Compound & Space group & Functional & Remark & Highest zone-center phonon [cm⁻¹] \\
\hline
tetragonal InAu7Ge2 & I4/mmm, No. 139 & PBEsol & without LO-TO splitting & 174 \\
tetragonal Pb2Sn2S3Se & P4mm, No. 99 & PBEsol & without LO-TO splitting & 202 \\
Ag4CuIn & P3m1 & MACE-MPA-0 (machine-learned potential) & without LO-TO splitting & 178 \\
orthorhombic Ni2SnSb & Pbcm, No. 57 & PET-OMat-S (machine-learned potential) & without LO-TO splitting & 269 \\
Au2AgAl & P4/mmm & PET-OMat-S (machine-learned potential) & without LO-TO splitting & 231 \\
ScFeCo2Sb2 & Pmn21 & r2SCAN & without LO-TO splitting & 276 \\
tetragonal Rh2AgZn3 & P4/mmm, No. 123 & PBEsol & without LO-TO splitting & 225 \\
orthorhombic Co4PtNi & Pmm2, No. 25 & MACE-MPA-0 (machine-learned potential) & without LO-TO splitting & 227 \\